Formula	Case	Method	Remark	Si–O distance (attacked atom to the molecule's O) [angstrom]
Si52N56H16 model of Si-rich a-SiN:H with 13% hydrogen content	reaction Si-H + H2O → Si-OH + H2 of one molecule with one Si-H bond, at one 1.48 Å bond picked as typical, with the attacked Si bonded to 1 H and 3 N, and the leaving H to 1 Si, in the product	r2SCAN+rVV10	the glass is a bond-switching model	1.64
a-SiCN:H with 39 at.% H (modeled as Si36N22C28H54)	reaction Si-H + CH3OH → Si-OCH3 + H2 of one molecule with one Si-H bond, at one 1.49 Å bond picked for a low transition state, with the attacked Si bonded to 1 H, 2 N and 1 C, and the leaving H to 1 Si, in the product	r2SCAN+rVV10	the glass is a bond-switching model	1.66
a-SiC:H with 42 at.% H (modeled as Si40C44H60)	reaction Si-H + H2O → Si-OH + H2 of one molecule with one Si-H bond, at one 1.48 Å bond picked as typical, with the attacked Si bonded to H at 1.48, C at 1.92, C at 1.93 and C at 2.03 Å, and the leaving H to 1 Si, in the product	r2SCAN+rVV10	the glass is a bond-switching model	1.66
Si27C18O45H54 model of organosilicate glass (SiCOH) with a methyl-to-silicon ratio of 2:3	reaction Si-CH3 + CH3OH → Si-OCH3 + CH4 of one molecule with one Si-CH3 bond, at one 1.84 Å bond picked for a low transition state and for a low product, with the attacked Si bonded to 3 O and 1 C, and the leaving C to 3 H and 1 Si at angles of 109°, 112° and 112° to the bond, in the product	r2SCAN+rVV10	the glass is a bond-switching model	1.62
methylated silica glass (SiCOH) with equal numbers of methyl groups and Si atoms (simulation cell Si22C22O33H66)	reaction Si-CH3 + H2O → Si-OH + CH4 of one molecule with one Si-CH3 bond, final state, single site selected for low E_TS, initially d(Si–C) = 1.85 Å, attacked Si bonded to 2 O + 2 C, leaving C to 3 H + 1 Si at θ = 111°, 111°, 113° from this bond	r2SCAN+rVV10	the glass is a bond-switching model	1.63
hydrogenated amorphous silicon, with 10% H (modelled as H12Si108)	reaction Si-H + H2O → Si-OH + H2 of one molecule with one Si-H bond, at one 1.5 Å bond picked for a low transition state, with the attacked Si bonded to H at 1.50, Si at 2.30, Si at 2.32 and Si at 2.32 Å, and the leaving H to 1 Si, in the product	r2SCAN+rVV10	a learned potential made the glass	1.66